Computed values

Within PBEsol, InGaPSb (space group P3m1, No. 156) is found to have a DOS within ~0.4 eV of EF of 0.183 states/eV per atom.

Within rev-vdW-DF2, the Cl(N) defect (next to 5 Hf and 1 Zr) in hafnium zirconium nitride Hf4ZrN5 (space group I4/m, No. 87) (6.67% Cl substitution) is found to have a DOS within ~0.4 eV of EF of 0.327 states/eV per atom.

Within PBEsol, the O(C) defect in Nb2CSn MAX phase (space group P6_3/mmc, No. 194) (1 of 8 replaced) is found to have a DOS within ~0.4 eV of EF of 0.505 states/eV per atom.

Within r2SCAN, CuInSSe (space group P3m1, No. 156) is found to have a DOS within ~0.4 eV of EF of 0.149 states/eV per atom.

Within optB88-vdW, the Ge(C)⁰ defect in Si4Ge3C (space group P-43m, No. 215) (simulation box of 64 atoms) is found to have a DOS within ~0.4 eV of EF of 0.066 states/eV per atom.

Within r2SCAN+D3(BJ), the Sb(Pt) defect (next to 2 S and 4 Se) in Pt2SSe3 (space group Pm, No. 6) (12.5% Sb substitution) is found to have a DOS within ~0.4 eV of EF of 0.284 states/eV per atom.

Within TPSS, W3Ge2Si4 (space group Fmm2) is found to have a DOS within ~0.4 eV of EF of 0.176 states/eV per atom.

the cobalt nickel silicide CoNi3Si8 (space group Pm-3m, No. 221) was studied in SCAN, where its DOS within ~0.4 eV of EF equals 0.184 states/eV per atom.

the ruthenium tantalum oxide RuTaO4 (space group Cmmm, No. 65) was studied in PBE, where its DOS within ~0.4 eV of EF equals 0.623 states/eV per atom.

the niobium boride Nb3B2 (space group P4/mbm, No. 127) was studied in SCAN, where its DOS within ~0.4 eV of EF equals 0.288 states/eV per atom.

Within PBE, the Pt(Rh) defect in B2 AlRh (space group Pm-3m, No. 221) (6.25% Pt substitution) (remark: doubtful) is found to have a DOS within ~0.4 eV of EF of 0.342 states/eV per atom.

Within r2SCAN, the tantalum titanium silicide TaTi3Si4 (space group Pmmm, No. 47) is found to have a DOS within ~0.4 eV of EF of 0.527 states/eV per atom.